Computed values

formula  space group  case  theory  remark  result
AlN  P6$_3$mc  ordered alloy with B substituting for 1 of 2 Al atoms, wurtzite-type AlBN$_2$, charge-neutral Cm cell, B ordered in full (0001) layers, (10$\bar{1}$0)[$\bar{1}$2$\bar{1}$0] shear with the remaining stresses relaxed to zero  r²SCAN  the cell distorts with no load, and only one orientation of that was followed; B has broken a bond, so the cell is no longer wurtzite  strain energy at 15.8% shear strain 47.3 meV per atom; strain energy at 17.5% shear strain 54.7 meV per atom
CoAl  Pm$\bar{3}$m  [211] tensile deformation with full transverse and shear relaxation  r²SCAN  run without spin, though a magnetic state lies lower at the highest stress  elastic strain energy per atom under a tensile strain of 15% 171.8 meV per atom; elastic strain energy per atom under a tensile strain of 17.5% 216.3 meV per atom; elastic strain energy per atom under a tensile strain of 20% 260.9 meV per atom; elastic strain energy per atom under a tensile strain of 22.5% 304.1 meV per atom
InP  F$\bar{4}$3m  ordered alloy with As substituting for 1 of 8 P atoms, neutral In$_8$P$_7$As supercell, space group F$\bar{4}$3m, (111)[11$\bar{2}$] shear, all other stress components relaxed  r²SCAN  -  strain energy at 1.4% shear strain 0.4 meV per atom; strain energy at 3.5% shear strain 2.5 meV per atom; strain energy at 7% shear strain 9.8 meV per atom; strain energy at 10.5% shear strain 21.1 meV per atom; strain energy at 14% shear strain 36.1 meV per atom; strain energy at 17.5% shear strain 54.1 meV per atom